Computed values

Q: What does r²SCAN+U+rVV10 give for TlMnInI4 (thallium manganese indium iodide) (space group P2_1/m, No. 11)?
A: The Bader volume averaged over Tl sites is 33.0 Å^3, the Bader volume averaged over Mn sites is 15.9 Å^3, the Bader volume averaged over In sites is 31.9 Å^3 and the Bader volume averaged over I sites is 48.9 Å^3.

Task: estimate the DFT (r2SCAN) result for AcFePdH6 (space group P-6m2).
Answer: density of states at the Fermi energy including spin-orbit interaction 0.37 per eV per atom

Task: estimate the r²SCAN+U shifted to the HSE06 gap result for RbFe3(SeO4)2(OH)6 (space group R-3m).
Answer: n∞ 1.80, high-frequency dielectric constant 3.26, refractive index n (λ = 589 nm) 1.85, optical birefringence (λ → ∞) 0.043, refractive-index anisotropy at 589 nm 0.058 and Abbe's number 23

Task: estimate the hybrid DFT (HSE06) result for Ba2ZrMoO6 (barium zirconium molybdenum oxide) (space group I4/mmm, No. 139).
Answer: computed direct band gap 0.88 eV

Task: estimate the DFT (r2SCAN) result for Li3Y3ZrO8 (space group C222).
Answer: electron effective mass 0.84 mₑ

Task: estimate the DFT (r2SCAN) result for intermetallic LaGa4 (space group I4/mmm, No. 139).
Answer: unscreened intraband plasma energy 5.18 eV, smallest principal Drude plasma energy ħω_p 3.04 eV, ħω of the lowest plasmon 13.42 eV, plasmonic FOM (−Re ε/Im ε) at 633 nm 0.23, αs (opaque sample) 33 % and T_lum (film thickness 10 nm) 15 %

Task: estimate the r²SCAN+rVV10 result for AgPSe3 (space group P2_1/c, No. 14).
Answer: Vzz(Ag) 1.66 ×10²¹ V/m², ηQ(Ag) 0.92, Vzz(P) 1.42 ×10²¹ V/m² and ηQ(P) 0.48

Task: estimate the DFT (r2SCAN) result for intermetallic Sc3Pd4Zn4 (space group Immm, No. 71).
Answer: mean Bader charge on scandium atoms 1.64 e, mean Bader charge on palladium atoms -1.27 e and mean Bader charge on zinc atoms 0.04 e

Task: estimate the r²SCAN + SOC result for C12H30N2O14 (space group P-1, No. 2).
Answer: spin splitting ΔEVB 0.00 meV, linear spin-splitting coefficient for holes 0.00 eV Å, spin splitting ΔCB 0.00 meV and conduction-band spin-splitting coefficient α 0.00 eV Å

Q: What does r²SCAN+rVV10 give for PtBi2Te (platinum bismuth telluride) (space group Pnma, No. 62)?
A: The volume is 26.7 Å3/atom.

Q: What does DFT (r2SCAN) give for WRh3Ir2 (space group Pmmn)?
A: The W-5d N(EF) per eV per W atom is 0.47, the Rh-4d N(EF) per eV per Rh atom is 1.03 and the Ir-5d N(EF) per eV per Ir atom is 0.87.

Q: What does DFT (r2SCAN) give for MnNiPd3 (space group Cmcm)?
A: The Drude plasma energy ħΩ_p is 3.35 eV, the rms Fermi velocity ⟨v_F²⟩^(1/2) is 3.33 ×10⁵ m/s, the product of resistivity and mean free path is 16.7 ×10⁻¹⁶ Ω m², the smallest intraband plasma frequency is 2.30 eV, the largest principal plasma frequency is 3.96 eV and the ρ × λ (best axis) is 11.8 ×10⁻¹⁶ Ω m².

Q: What does DFT (r2SCAN) give for BaCuN (space group C2/c)?
A: The shear modulus G is 22.6 GPa, the Young's modulus is 60.1 GPa, the Poisson's coefficient ν is 0.33, the theoretical density is 5.76 g/cm^3, the bulk modulus of elasticity is 57.9 GPa and the Ranganathan–Ostoja-Starzewski anisotropy index is 0.09.

Task: estimate the DFT (r2SCAN) result for KSn (space group I41/acd).
Answer: computed direct-gap volume deformation potential aV 2.06 eV and bulk modulus of elasticity 14.3 GPa

Q: What does DFT (r2SCAN) give for Sr2PoO4 (space group Pbam, No. 55)?
A: The electron effective mass is 0.66 mₑ.

Task: estimate the r²SCAN+U shifted to the HSE06 gap result for CaFe2Sb2(PO4)6 (space group R-3).
Answer: ordinary refractive index at 589 nm 1.72 and index of refraction for c-polarized light (589 nm) 1.73

Task: estimate the DFT (r2SCAN) result for Sr2P7Br (space group P2_13, No. 198).
Answer: occupation n_3p per P atom 3.6, occupation n_4p per Br atom 5.7 and barycentre of the filled part of the Br 4p band referenced to the valence band edge Ev -2.45 eV

Q: What does r²SCAN+rVV10 shifted to the HSE06 gap give for Rb3LuCl6 (rubidium lutetium chloride) (space group R-3, No. 148)?
A: The ordinary refractive index at 589 nm is 1.63 and the index of refraction for c-polarized light (589 nm) is 1.62.

Q: What does DFT (r2SCAN) give for K3Sr2AmO6 (potassium strontium americium oxide) (space group C2/m, No. 12)?
A: The effective density of states in the valence band at 300 K is 1.1e+21 cm^-3, the ΔE to next VB (same spin) is 0.00 eV and the magnitude of the VBM offset between spin channels is 1.03 eV.

Task: estimate the DFT (r2SCAN) result for the 193Ir Mössbauer spectrum of NdIrGe (neodymium iridium germanide) (space group Pnma, No. 62).
Answer: Ir Mössbauer isomer shift with respect to iridium metal 0.46 mm/s

Task: estimate the DFT (r2SCAN) result for Sc4FeSb (space group C2/c).
Answer: C46 -3.1 GPa

Task: estimate the DFT (r2SCAN) result for intermetallic ErCoGa (space group Pnma, No. 62).
Answer: Er-5d N(EF) per eV per Er atom 0.60, Co-3d N(EF) per eV per Co atom 0.72, Ga-4s N(EF) per eV per Ga atom 0.026 and Ga-4p N(EF) per eV per Ga atom 0.37

Q: What does DFT (r2SCAN) give for intermetallic Tb6Ni2Sn (space group Immm, No. 71)?
A: The unscreened intraband plasma energy is 1.79 eV, the smallest principal Drude plasma energy ħω_p is 1.57 eV, the ħω of the lowest plasmon is 13.06 eV, the plasmonic FOM (−Re ε/Im ε) at 633 nm is 0.13, the αs (opaque sample) is 43 % and the T_lum (film thickness 10 nm) is 28 %.

Task: estimate the DFT (r2SCAN) result for Ca3Al2Si2 (calcium aluminum silicide) (space group Immm, No. 71).
Answer: incompressibility 53 GPa

Q: What does DFT (r2SCAN) give for LuAu3Al7 (space group R-3c)?
A: The density of states at the Fermi energy including spin-orbit interaction is 0.17 per eV per atom.

Q: What does DFT (r2SCAN) give for La3Ni2Pt2Ge4 (lanthanum nickel platinum germanide) (space group Immm, No. 71)?
A: The Vzz(Ni) is -0.35 ×10²¹ V/m², the ηQ(Ni) is 0.84, the absolute value of eQV_zz/h at the nickel nucleus is 1.36 MHz and the Ni NQR frequency ν_NQR (highest line) is 0.756 MHz.

Task: estimate the DFT (r2SCAN) result for ZrTi2Te (space group Cmcm).
Answer: Zr-4d N(EF) per eV per Zr atom 1.00, Ti-3d N(EF) per eV per Ti atom 0.56, Te-5s N(EF) per eV per Te atom 0.011 and Te-5p N(EF) per eV per Te atom 0.073

Task: estimate the DFT (r2SCAN) result for intermetallic FeRh2Ir (space group I-4m2, No. 119).
Answer: Drude plasma energy ħΩ_p 2.71 eV, rms Fermi velocity ⟨v_F²⟩^(1/2) 2.33 ×10⁵ m/s, product of resistivity and mean free path 17.1 ×10⁻¹⁶ Ω m², smallest intraband plasma frequency 2.65 eV, largest principal plasma frequency 2.74 eV and ρ × λ (best axis) 17.1 ×10⁻¹⁶ Ω m²

Task: estimate the r²SCAN+rVV10 result for C37H28O4 (space group I-4).
Answer: conduction-band density-of-states effective mass 7.8 mₑ, 300 K effective density of conduction-band states NC 5.5e+20 cm^-3, spacing of the two lowest CBs 0.01 eV, mh* 8.7 mₑ, effective hole mass for density of states calculations 8.2 mₑ and effective density of states in the valence band at 300 K 5.9e+20 cm^-3

Task: estimate the r²SCAN + SOC result for intermetallic Fe3Al4 (space group I4/mmm, No. 139).
Answer: magnetic polarization J (spin only) 0.54 T

Task: estimate the DFT (r2SCAN) result for ordered Zr0.8Ti0.2Rh (space group P4/mmm, No. 123).
Answer: interband contribution to ε2 at 3 eV 15 and interband contribution to ε2 at 5 eV 12

Task: estimate the r²SCAN+U result for Sr3YNi2O8 (strontium yttrium nickel oxide) (space group Amm2, No. 38).
Answer: mean Bader charge on strontium atoms 1.59 e, mean Bader charge on yttrium atoms 2.22 e, mean Bader charge on nickel atoms 1.47 e and mean Bader charge on oxygen atoms -1.24 e